Within PBEsol, a (0001) thin film of Rh (rhodium) (~13 Å thick, outermost Rh replaced by Ni) is found to have an electronic density of states near the Fermi level (within about 0.2 eV) of 1.841 states/eV per atom, a spin polarisation near the Fermi level of -17.21 % and a largest local spin magnetic moment μ<sub>spin</sub> of 0.748 μ_B. Within HSE06, the (100) surface of tetragonal AlIn<sub>2</sub>Sc<sub>5</sub> (I4/mmm, no. 139) (11.1 Å slab) is found to have an electronic density of states near the Fermi level (within about 0.2 eV) of 0.832 states/eV per atom. The (10-10) surface of trigonal Cu<sub>4</sub>PtCo (P-3m1, no. 164) (13.5 Å slab) was studied in BEEF-vdW, where its electronic density of states near the Fermi level (within about 0.2 eV) equals 0.593 states/eV per atom, its spin polarisation near the Fermi level equals -40.60 % and its largest local spin magnetic moment μ<sub>spin</sub> equals 1.671 μ_B. The (100) surface of monoclinic MoW<sub>4</sub>Nb (C2/m, no. 12) (11.7 Å slab) was studied in r²SCAN+SOC, where its electronic density of states near the Fermi level (within about 0.2 eV) equals 0.612 states/eV per atom. Within LDA, the (001) surface of ZrMnGe (I4/mmm) (13.5 Å film) is found to have an electronic density of states near the Fermi level (within about 0.2 eV) of 0.795 states/eV per atom, a spin polarisation near the Fermi level of -13.04 % and a largest local spin magnetic moment μ<sub>spin</sub> of 2.741 μ_B. A 2D slab of hexagonal PtTe<sub>2</sub> (platinum ditelluride) (P6<sub>3</sub>mc, no. 186) (2-layer slab) was studied in rev-vdW-DF2, where its electronic density of states near the Fermi level (within about 0.2 eV) equals 0.326 states/eV per atom. Within r²SCAN+rVV10, a sheet of Fe3GeTe2 (P63/mmc) (2 layers) is found to have an electronic density of states near the Fermi level (within about 0.2 eV) of 0.425 states/eV per atom, a spin polarisation near the Fermi level of 24.25 % and a largest local spin magnetic moment μ<sub>spin</sub> of 2.827 μ_B. Within LDA, tetragonal ordered Mg<sub>0.5</sub>Zn<sub>0.5</sub>Sc (P4mm, no. 99) is found to have an electronic density of states near the Fermi level (within about 0.2 eV) of 1.129 states/eV per atom and a Fermi-surface average of v<sub>F</sub> of 2.772 10⁵ m/s. The (001) surface of VIr2 (I41/amd) (5.8 Å film) was studied in PBEsol, where its electronic density of states near the Fermi level (within about 0.2 eV) equals 1.316 states/eV per atom and its largest local spin magnetic moment μ<sub>spin</sub> equals 0.000 μ_B. The (110) surface of orthorhombic AuZr<sub>2</sub>B<sub>2</sub> (Cmmm, no. 65) (9.1 Å slab) was studied in MVS, where its electronic density of states near the Fermi level (within about 0.2 eV) equals 0.587 states/eV per atom. The (10-10) surface of rhombohedral Ru<sub>4</sub>Zr<sub>3</sub>Sc (R-3m, no. 166) (3.9 Å slab) was studied in r2SCAN, where its electronic density of states near the Fermi level (within about 0.2 eV) equals 0.967 states/eV per atom. Within PBEsol, the (001) surface of tetragonal Pt<sub>2</sub>Ru (I4/mmm, no. 139) (11.7 Å slab) is found to have an electronic density of states near the Fermi level (within about 0.2 eV) of 1.263 states/eV per atom. NdCoSi3 (I4mm) was studied in v2-sregTM, where its electronic density of states near the Fermi level (within about 0.2 eV) equals 1.032 states/eV per atom, its spin polarisation near the Fermi level equals 69.62 % and its largest local spin magnetic moment μ<sub>spin</sub> equals 2.922 μ_B. The (100) surface of monoclinic Ru<sub>2</sub>Si (C2/m, no. 12) (4.9 Å slab) was studied in HSE06, where its electronic density of states near the Fermi level (within about 0.2 eV) equals 0.746 states/eV per atom. The (001) surface of orthorhombic Al<sub>2</sub>IrSc (Cmcm, no. 63) (14.0 Å slab) was studied in LDA, where its electronic density of states near the Fermi level (within about 0.2 eV) equals 0.551 states/eV per atom. The (100) surface of tetragonal BiAg<sub>2</sub>BaAs (P4/nmm, no. 129) (9.4 Å slab) was studied in PBEsol, where its electronic density of states near the Fermi level (within about 0.2 eV) equals 0.394 states/eV per atom. Within MS1, the (110) surface of Y2ScRh3 (P4/mmm) (9.3 Å film) is found to have an electronic density of states near the Fermi level (within about 0.2 eV) of 0.638 states/eV per atom. The (110) surface of tetragonal Sn<sub>2</sub>Ca<sub>2</sub>AsP (P4mm, no. 99) (8.9 Å slab) was studied in HSE06, where its electronic density of states near the Fermi level (within about 0.2 eV) equals 0.137 states/eV per atom. The (11-20) surface of rhombohedral HfYN<sub>2</sub> (R-3m, no. 166) (9.8 Å slab) was studied in HSE06 (remark: doubtful), where its electronic density of states near the Fermi level (within about 0.2 eV) equals 0.272 states/eV per atom. tetragonal RhRuZr<sub>4</sub> (P4/mmm, no. 123) was studied in rMS-RPBEl, where its electronic density of states near the Fermi level (within about 0.2 eV) equals 0.782 states/eV per atom. Within PBEsol, the (100) surface of monoclinic InNiCoSb (P2<sub>1</sub>, no. 4) (14.6 Å slab) is found to have an electronic density of states near the Fermi level (within about 0.2 eV) of 0.686 states/eV per atom. Within HSE06, the (101) surface of tetragonal Al<sub>5</sub>CuRu<sub>4</sub> (P4/m, no. 83) (11.0 Å slab) is found to have an electronic density of states near the Fermi level (within about 0.2 eV) of 0.267 states/eV per atom. The (110) surface of tetragonal Sc<sub>3</sub>Y<sub>2</sub> (I4/mmm, no. 139) (9.5 Å slab) was studied in PBEsol, where its electronic density of states near the Fermi level (within about 0.2 eV) equals 2.381 states/eV per atom. Within PBEsol, the (100) surface of tetragonal Al<sub>2</sub>Ir<sub>2</sub>La (P4/nmm, no. 129) (10.7 Å slab) (remark: doubtful) is found to have an electronic density of states near the Fermi level (within about 0.2 eV) of 0.588 states/eV per atom. Within PBEsol, a (001) thin film of InAu<sub>3</sub> (~10 Å thick, outermost In replaced by Sb) (remark: doubtful) is found to have an electronic density of states near the Fermi level (within about 0.2 eV) of 0.329 states/eV per atom. Within r2SCAN, the (11-20) surface of rhombohedral Y<sub>3</sub>Se<sub>2</sub> (R-3m, no. 166) (5.8 Å slab) is found to have an electronic density of states near the Fermi level (within about 0.2 eV) of 0.991 states/eV per atom. The (110) surface of tetragonal Mo<sub>3</sub>VTa<sub>2</sub> (P4/mmm, no. 123) (8.9 Å slab) was studied in r2SCAN, where its electronic density of states near the Fermi level (within about 0.2 eV) equals 0.856 states/eV per atom. Within HSE06, the (100) surface of Zn7Al (I4/mmm) (3.9 Å film) is found to have an electronic density of states near the Fermi level (within about 0.2 eV) of 0.362 states/eV per atom. The (001) surface of triclinic Al<sub>2</sub>ZnAu<sub>8</sub> (P-1, no. 2) (6.6 Å slab) was studied in SOGGA, where its electronic density of states near the Fermi level (within about 0.2 eV) equals 0.325 states/eV per atom. Within PBEsol, the (010) surface of orthorhombic ordered Sn<sub>0.25</sub>Ge<sub>0.75</sub> (Imm2, no. 44) (H-passivated thin film, t = 13.7 Å) is found to have an electronic density of states near the Fermi level (within about 0.2 eV) of 0.029 states/eV per atom and a surface energy referenced to the bulk and molecular H<sub>2</sub> of 0.301 J/m2. The (100) surface of tetragonal RhRuSrP<sub>2</sub> (I-4m2, no. 119) (3.9 Å slab) was studied in HSE06 (remark: doubtful), where its electronic density of states near the Fermi level (within about 0.2 eV) equals 0.454 states/eV per atom. The (110) surface of cubic Zn<sub>2</sub>ZrY (Fm-3m, no. 225) (9.6 Å slab) was studied in r2SCAN, where its electronic density of states near the Fermi level (within about 0.2 eV) equals 0.922 states/eV per atom.